## reaction of H2O2 with Si(OH)3(SiH3) in water to give H2O and Si(OH)3(OSiH3), undissociated solutes at 1 mol L⁻¹ in pure water, no explicit solvent molecules
DLPNO-CCSD(T)/CBS//B3LYP-D4 plus ωB97M-V/SMD solvation results
remark: checked against only a few measurements
reaction free energy at 25 °C: -557.8 kJ/mol

## the aqueous reaction H3PO4 + Ge(OH)3(NHGeH3) → P(O)(OH)2(OGe(OH)3) + GeH3(NH2), undissociated molecules at 1 mol/L in pure water, no explicit solvent
ωB97M-V/C-PCM//B3LYP-D4 results
remark: checked against only a few measurements
reaction free energy at 25 °C: -9.5 kJ/mol

## reaction of CH3C(O)OOH with GeH2(GeH3)2 in water to give CH3COOH and GeH2(GeH3)(OGeH3), undissociated solutes at 1 mol L⁻¹ in pure water, no explicit solvent molecules
PBE0-D3(BJ)/SMD//B3LYP-D4 results
remark: checked against only a few measurements
reaction free energy at 25 °C: -326.2 kJ/mol

## reaction of H2O with Ge(OH)(SiH3)3 in water to give Ge(OH)2(SiH3)2 and SiH4, undissociated solutes at 1 mol L⁻¹ in pure water, no explicit solvent molecules
PBE0-D3(BJ)/SMD//B3LYP-D4 results
remark: checked against only a few measurements
reaction free energy at 25 °C: -9.1 kJ/mol

## the aqueous reaction Si(OH)3(NHCH3) + HF → CH3(NH2) + SiF(OH)3, undissociated molecules at 1 mol/L in pure water, no explicit solvent
PBE0-D3(BJ)/SMD//B3LYP-D4 results
remark: checked against only a few measurements; the continuum hydrates HF too weakly
reaction free energy at 25 °C: -81.9 kJ/mol

## the aqueous reaction Si(CH3)4 + HF → CH4 + SiF(CH3)3, undissociated molecules at 1 mol/L in pure water, no explicit solvent
LC-ωPBE-D3(BJ)/SMD//B3LYP-D4 results
remark: checked against only a few measurements; the continuum hydrates HF too weakly
reaction free energy at 25 °C: -139.0 kJ/mol

## reaction of HF with SiH(OH)(AsH2)(SiH3) in water to give SiF(OH)(AsH2)(SiH3) and H2, undissociated solutes at 1 mol L⁻¹ in pure water, no explicit solvent molecules
ωB97M-V/C-PCM//B3LYP-D4 results
remark: checked against only a few measurements
reaction free energy at 25 °C: -117.2 kJ/mol

## transformation of SiF3(OGe(OH)3) into SiF3(OH) and Ge(OH)4 by reaction with H2O under aqueous conditions, undissociated solutes at 1 mol L⁻¹ in pure water, no explicit solvent molecules
PBE0-D3(BJ)/SMD//B3LYP-D4 results
remark: checked against only a few measurements
reaction free energy at 25 °C: -3.8 kJ/mol

## aqueous reaction HF + H11N7Si4 (SMILES N[Si]12N[SiH]3N[SiH](N[SiH](N3)N1)N2) → H12FN7Si4 (SMILES N[SiH]1N[SiH]2N[SiH](N1)N[Si](N)(F)N2), undissociated solutes at 1 mol L⁻¹ in pure water, no explicit solvent molecules
LC-ωPBE-D3(BJ)/SMD//B3LYP-D4 results
remark: checked against only a few measurements; the continuum hydrates HF too weakly
reaction free energy at 25 °C: -127.3 kJ/mol

## reaction of H2O with SiH(OH)3 in water to give Si(OH)4 and H2, undissociated solutes at 1 mol L⁻¹ in pure water, no explicit solvent molecules
LC-ωPBE-D3(BJ)/SMD//B3LYP-D4 results
remark: checked against only a few measurements
reaction free energy at 25 °C: -84.6 kJ/mol

## reaction of HF with GeH(GeH3)3 in water to give GeF(GeH3)3 and H2, undissociated solutes at 1 mol L⁻¹ in pure water, no explicit solvent molecules
LC-ωPBE-D3(BJ)/SMD//B3LYP-D4 results
remark: checked against only a few measurements; the continuum hydrates HF too weakly
reaction free energy at 25 °C: -18.0 kJ/mol

## the aqueous reaction Br2 + InCl2(PH2)(H2O) → PH2Br + InBrCl2(H2O), undissociated molecules at 1 mol/L in pure water, no explicit solvent
ωB97M-V/C-PCM//B3LYP-D4 results
remark: checked against only a few measurements
reaction free energy at 25 °C: -174.6 kJ/mol

## the aqueous reaction CH3COOH + Si(NH2)4 → Si(NH2)3(OC(O)(CH3)) + NH3, undissociated molecules at 1 mol/L in pure water, no explicit solvent
ωB97M-V/C-PCM//B3LYP-D4 results
remark: checked against only a few measurements
reaction free energy at 25 °C: -40.1 kJ/mol

## the aqueous reaction HF + GaCl2(SbH2)(H2O) → GaFCl2(H2O) + SbH3, undissociated molecules at 1 mol/L in pure water, no explicit solvent
DLPNO-CCSD(T)/CBS//B3LYP-D4 plus ωB97M-V/SMD solvation results
remark: checked against only a few measurements; the continuum hydrates HF too weakly
reaction free energy at 25 °C: -19.6 kJ/mol

## conversion of Ga(OH)2(OGaF(OH)(H2O))(H2O) into GaFCl(OH)(H2O) and Ga(OH)3(H2O) by reaction with HCl in water, undissociated solutes at 1 mol L⁻¹ in pure water, no explicit solvent molecules
ωB97M-V/SMD//B3LYP-D4 results
remark: checked against only a few measurements
reaction free energy at 25 °C: -27.0 kJ/mol
electronic energy of reaction: -16.8 kJ/mol

## the aqueous reaction H2O2 + H10OSi5 (SMILES O[SiH]1[SiH2][SiH2][SiH2][SiH2]1) → H2O + H10O2Si5 (SMILES O[SiH]1O[SiH2][SiH2][SiH2][SiH2]1), undissociated molecules at 1 mol/L in pure water, no explicit solvent
DLPNO-CCSD(T)/CBS//B3LYP-D4 plus ωB97M-V/SMD solvation results
remark: checked against only a few measurements
reaction free energy at 25 °C: -532.2 kJ/mol

## aqueous reaction H3PO4 + Y(OH)2(OYCl2(H2O))(H2O) → YCl2(OP(O)(OH)2)(H2O) + Y(OH)3(H2O), undissociated solutes at 1 mol L⁻¹ in pure water, no explicit solvent molecules
r2SCAN-D4/SMD//B3LYP-D4 results
remark: checked against only a few measurements
reaction free energy at 25 °C: -4.2 kJ/mol

## the aqueous reaction H3PO4 + H8O13Si8 (SMILES O[Si]12O[SiH]3O[SiH]4O[SiH]5O[SiH](O3)O[SiH](O[SiH](O5)O[SiH](O4)O1)O2) → H11O17PSi8 (SMILES O=P(O)(O)O[Si]1(O)O[SiH]2O[SiH]3O[SiH](O)O[SiH]4O[SiH](O3)O[SiH](O2)O[SiH](O4)O1), undissociated molecules at 1 mol/L in pure water, no explicit solvent
PBE0-D3(BJ)/SMD//B3LYP-D4 results
remark: checked against only a few measurements
reaction free energy at 25 °C: 20.6 kJ/mol

## reaction B(NH2)2(NHB(OH)2) + H2O → B(NH2)3 + B(OH)3 in aqueous solution, undissociated solutes at 1 mol L⁻¹ in pure water, no explicit solvent molecules
PBE0-D3(BJ)/SMD//B3LYP-D4 results
remark: checked against only a few measurements
reaction free energy at 25 °C: -35.4 kJ/mol

## reaction of HF with Si(OH)3(OHfF3) in water to give Si(OH)4 and HfF4, undissociated solutes at 1 mol L⁻¹ in pure water, no explicit solvent molecules
ωB97M-V/C-PCM//B3LYP-D4 results
remark: checked against only a few measurements
reaction free energy at 25 °C: -28.5 kJ/mol

## the aqueous reaction SiF(OSiH3)3 + H2O2 → HF + Si(OOH)(OSiH3)3, undissociated molecules at 1 mol/L in pure water, no explicit solvent
PBE0-D3(BJ)/SMD//B3LYP-D4 results
remark: checked against only a few measurements; the continuum hydrates HF too weakly
reaction free energy at 25 °C: 57.9 kJ/mol

## transformation of Ge(OH)3(OGeF2(OH)) into GeF2(OH)2 and Ge(OH)4 by reaction with H2O under aqueous conditions, undissociated solutes at 1 mol L⁻¹ in pure water, no explicit solvent molecules
ωB97M-V/SMD//B3LYP-D4 results
remark: checked against only a few measurements
reaction free energy at 25 °C: -7.5 kJ/mol
electronic energy of reaction: 11.1 kJ/mol

## reaction of HF with Si(NH2)(OSiH3)3 in water to give SiF(NH2)(OSiH3)2 and SiH3(OH), undissociated solutes at 1 mol L⁻¹ in pure water, no explicit solvent molecules
DLPNO-CCSD(T)/CBS//B3LYP-D4 plus ωB97M-V/SMD solvation results
remark: checked against only a few measurements; the continuum hydrates HF too weakly
reaction free energy at 25 °C: -32.5 kJ/mol

## the aqueous reaction H2O2 + In(OH)2(AsH2)(H2O) → H2O + In(OH)2(OAsH2)(H2O), undissociated molecules at 1 mol/L in pure water, no explicit solvent
ωB97M-V/SMD//B3LYP-D4 results
remark: checked against only a few measurements
reaction free energy at 25 °C: -264.9 kJ/mol
electronic energy of reaction: -275.0 kJ/mol

## transformation of Si(OH)3(OAl(OH)2(H2O)) into Al(OH)2(OOH)(H2O) and Si(OH)4 by reaction with H2O2 under aqueous conditions, undissociated solutes at 1 mol L⁻¹ in pure water, no explicit solvent molecules
PBE0-D3(BJ)/SMD//B3LYP-D4 results
remark: checked against only a few measurements
reaction free energy at 25 °C: 34.4 kJ/mol

## reaction of H2O with SiH2(OH)(GeH3) in water to give SiH2(OH)2 and GeH4, undissociated solutes at 1 mol L⁻¹ in pure water, no explicit solvent molecules
DLPNO-CCSD(T)/CBS//B3LYP-D4 plus ωB97M-V/SMD solvation results
remark: checked against only a few measurements
reaction free energy at 25 °C: -98.4 kJ/mol

## reaction between H2O and Zr(OH)3(OZr(OH)3) in water yielding two equivalents of Zr(OH)4, undissociated solutes at 1 mol L⁻¹ in pure water, no explicit solvent molecules
ωB97M-V/SMD//B3LYP-D4 results
remark: checked against only a few measurements
reaction free energy at 25 °C: 3.5 kJ/mol
electronic energy of reaction: 39.0 kJ/mol

## the aqueous reaction H3PO4 + Si(OH)3(OSiF(OSi(OH)3)2) → SiF(OSi(OH)3)2(OP(O)(OH)2) + Si(OH)4, undissociated molecules at 1 mol/L in pure water, no explicit solvent
DLPNO-CCSD(T)/CBS//B3LYP-D4 plus ωB97M-V/SMD solvation results
remark: checked against only a few measurements
reaction free energy at 25 °C: 3.5 kJ/mol

## aqueous reaction H2O2 + H10Si5 (SMILES [SiH2]1[SiH2][SiH2][SiH2][SiH2]1) → H2O + H10OSi5 (SMILES O1[SiH2][SiH2][SiH2][SiH2][SiH2]1), undissociated solutes at 1 mol L⁻¹ in pure water, no explicit solvent molecules
ωB97M-V/SMD//B3LYP-D4 results
remark: checked against only a few measurements
reaction free energy at 25 °C: -487.4 kJ/mol
electronic energy of reaction: -506.3 kJ/mol

## reaction of HF with SiH(OSiH3)3 in water to give SiF(OSiH3)3 and H2, undissociated solutes at 1 mol L⁻¹ in pure water, no explicit solvent molecules
DLPNO-CCSD(T)/CBS//B3LYP-D4 plus ωB97M-V/SMD solvation results
remark: checked against only a few measurements; the continuum hydrates HF too weakly
reaction free energy at 25 °C: -118.0 kJ/mol

## reaction CH3COOH + Ti(OH)3(NHTi(OH)3) → Ti(OH)3(OC(O)(CH3)) + Ti(OH)3(NH2) in aqueous solution, undissociated solutes at 1 mol L⁻¹ in pure water, no explicit solvent molecules
r2SCAN-D4/SMD//B3LYP-D4 results
remark: checked against only a few measurements
reaction free energy at 25 °C: -67.7 kJ/mol

## reaction H3PO4 + Sn(OH)3(OGa(OH)2(H2O)) → Sn(OH)3(OP(O)(OH)2) + Ga(OH)3(H2O) in aqueous solution, undissociated solutes at 1 mol L⁻¹ in pure water, no explicit solvent molecules
DLPNO-CCSD(T)/CBS//B3LYP-D4 plus ωB97M-V/SMD solvation results
remark: checked against only a few measurements
reaction free energy at 25 °C: -5.0 kJ/mol